According to DFT-LDA, HfSSe in P3m1 has a hole mass (harmonic mean over directions) of 0.270 m_e, a shear modulus (Hill average) of 28.53 GPa, a Young's modulus (Hill average) of 69.14 GPa, an elastic constant C11 of 137.9 GPa and an elastic constant C12 of 27.32 GPa.